DFT results

InGaZnO4 (P2/m), Rh on Ga's site, with its cations ordered, net spin 0 μB at charge +2 and 1 μB at charge +1 | hybrid DFT (HSE06) (remark: from an extrapolated curve; such barriers missed their lab check, and real ones can be far lower) | classical electron trapping barrier from configuration-coordinate potential energy curves, defect charge +2 before capture: 0.28 eV
gaseous CHF2Br, name: bromodifluoromethane | r2SCAN-D4//ωB97X-D3(BJ) (remark: not checked against measurements; not a one-electron transition, so may not be a spectrum's first strong band) | VDE of the anion (dissociated into weakly bound fragments): 3.50 eV
amorphous SiCN:H with a hydrogen content of 39 at.% (simulation cell Si36N22C28H54), reaction Si-H + HF → Si-F + H2 of one molecule with one Si-H bond, at one 1.5 Å bond picked for a low product, with the attacked Si bonded to 1 H, 2 N and 1 C, and the leaving H to 1 Si, with the molecule beside it, before it reacts | r2SCAN+rVV10 (remark: the glass is a bond-switching model) | net atomic charge on the attacked Si (Bader): 2.94 e | Bader charge on the leaving H atom: -0.69 e | q_Bader(F of the molecule): -0.78 e | Bader effective charge of the H atom that undergoes transfer: 0.72 e
rutile TiO2 supercell (8 formula units) with 4 Sc and 4 Sb substituting for Ti atoms, lowest arrangement found, stress-free, space group Cmmm | DD-PBE0 on r2SCAN+rVV10 geometries (remark: not checked against measurements) | calculated band gap E_g: 3.91 eV
pair of neutral Ca and Pb atoms in vacuum, lowest state found, referenced to the free atoms | scalar-relativistic ωB97M-V (remark: not checked against measurements; lacks spin-orbit coupling, which matters here) | pair potential V(r) at r = 1.6 Å: 21.01 eV | pair potential V(r) at r = 1.8 Å: 10.34 eV | pair potential V(r) at r = 2 Å: 5.207 eV | pair potential V(r) at r = 2.2 Å: 2.417 eV | pair potential V(r) at r = 2.4 Å: 0.569 eV | pair potential V(r) at r = 2.6 Å: -0.381 eV
reaction Ti(N(CH3)2)* → Ti(CH3NCH2)* + H* on Si/Ti-terminated C54-TiSi2(131) (axes a < b < c) | harmonic transition-state theory on r2SCAN+rVV10//rev-vdW-DF2 (remark: the same calculation in rev-vdW-DF2 missed its lab check on barriers; the barrier may be too low, as DFT didn't follow the whole path) | lg(k_fwd/s⁻¹) at 200 °C: 7.5 | lg(k_fwd/s⁻¹) at 300 °C: 8.4 | lg(k_fwd/s⁻¹) at 400 °C: 9.0 | log₁₀(k_−1/s⁻¹), reverse step, per site with θ = 1 for each reacting adsorbate, T = 300 °C: 10.1
bare α-Al2O3(0001), N atom (in C3H8N; bonded to 2 C, and to Al of the surface) of the adsorbed product of the step Hf(NEtMe)4 → Hf(NEtMe)3* + NEtMe*, coverage 0.73 per nm² | PBEsol ΔSCF on r2SCAN+rVV10 geometries (remark: its lab check passed, but had no case like this; the product may have lower forms) | BE(N 1s) relative to E_vac of the surface prior to adsorption (single-line experimental calibration): 401.63 eV
Ti2N (P4_2/mnm, No. 136), Cu atom occupying a Ti lattice site | optB86b-vdW on r2SCAN geometries (remark: not checked against measurements) | solution energy of Cu relative to bulk Cu and bulk Ti: 3.22 eV
α-cristobalite SiO2(101) with 4.9 single silanols per nm², band of the O-H stretch of OH bonded to Si (3 modes per cell) at the reacting site after the step Hf-O-H* + ZrCl4 → Hf-O-ZrCl3* + HCl (earlier: HfCl4 binds at O-H and loses Cl as HCl, then H2O replaces the grafted group's Cl with OH, releasing HCl (three times)), 1.6 nm² cell | r2SCAN+rVV10 (remark: such values missed their lab check in r2SCAN+rVV10; the product may have lower forms) | intensity-weighted harmonic frequency ΣI_iω_i/ΣI_i: 3779 cm-1 | anharmonicity-corrected wavenumber (Morse model): 3589 cm-1 | harmonic frequency with H replaced by D: 2752 cm-1
CH3N(CH)NH* → CH3N(CH)N* + H* on Pt(111) | optB88-vdW//rev-vdW-DF2 (remark: the same calculation in rev-vdW-DF2 missed its lab check) | barrier height from the adsorbed reactant to the transition state: 0.93 eV
magnesium-substituted bulk Al0.67Sc0.33N in the graphite-like hexagonal phase (sheets held planar, 18.8% of cations substituted, compensated by removing 6.25% of the nitrogen), 0 GPa, Al23Sc16Mg9N45 quasirandom supercell, single configuration | DFT (r2SCAN) (remark: not checked against measurements) | energy relative to the wurtzite phase: -17.0 meV per formula unit
initially bare Si(111), with adatoms and rest atoms (2×2), after adsorbing 5.2 H per nm², removal of one surface atom as SiH2(g), 1.53 nm² cell | rev-vdW-DF2//r2SCAN+rVV10 (remark: not checked against measurements; a rebuilt layer, which a real surface needn't reach; an upper bound) | energy of removal at the most favourable site found, using surface ligands where any are needed: 4.92 eV
Ti-doped polar orthorhombic Hf0.5Zr0.5O2 (Pca2₁) with Ti on 12.5% of cation sites, 0 GPa, Hf14Zr14Ti4O64 quasirandom supercell, single configuration | r2SCAN+rVV10 | mean static relative permittivity at constant strain: 27.7 | static dielectric tensor component ε_11 at fixed strain, with 1 along the long axis a: 23.0 | constant-strain static dielectric constant, b-axis component: 30.0 | ε_cc(0) at fixed strain, c being the polar axis: 30.2
dissociative attachment process e + GeH2Br → H + GeHBr⁻ in the gas phase | CCSD(T)//ωB97X-D3(BJ) (remark: not checked against measurements) | thermochemical threshold at 0 K: 0.52 eV
w-AlN, P atom occupying an Al lattice site, q = -2, P relaxed off-site, no electron–phonon scattering, defect density 1e20 cm⁻³ | PBEsol (partly with r2SCAN force constants) + T-matrix and Boltzmann transport (remark: the same calculation in r2SCAN missed its lab check on dopants that give free carriers) | mean rate of pure mass-difference scattering of phonons by defects at 2 THz: 0.0030 ns⁻¹ | mean rate of pure mass-difference scattering of phonons by defects at 3 THz: 0.016 ns⁻¹ | mean rate of pure mass-difference scattering of phonons by defects at 4 THz: 0.057 ns⁻¹ | mean rate of pure mass-difference scattering of phonons by defects at 6 THz: 0.50 ns⁻¹ | mean rate of pure mass-difference scattering of phonons by defects at 8 THz: 2.2 ns⁻¹ | mean rate of pure mass-difference scattering of phonons by defects at 12 THz: 2.6 ns⁻¹
amorphous phase of In-Ga-Zn-O with 2:1:3 cation stoichiometry, O atom (neighbours Zn at 1.88 Å (which has 4 O), Zn at 1.93 Å (3 O), In at 2.13 Å (6 O); 2.49 Å from the defect) at interstitial H (charge 0; as H on metal; nearest metals Zn at 1.6 Å, Zn at 1.7 Å, Zn at 1.9 Å, Zn at 3.2 Å and Zn at 3.2 Å) | DFT (r2SCAN) (remark: a learned potential made the glass; the structure isn't a minimum in HSE06; this form is never the stable one in HSE06) | isotropic component of the ¹⁷O hyperfine tensor: -26.2 MHz | smallest-magnitude principal value of the ¹⁷O hyperfine tensor: -10.0 MHz | principal value of A(¹⁷O) with the second-largest magnitude: -10.4 MHz | largest-magnitude ¹⁷O A-tensor principal component: -58.1 MHz